DFT results

Task: estimate the Stillinger-Weber (force field) result for Zn₂SSe (P6₃mc, no. 186) (+3% (0001) biaxial strain) (remark: without LO-TO splitting).
Answer: highest phonon wavenumber at q = 0 (without LO–TO splitting) 430 cm⁻¹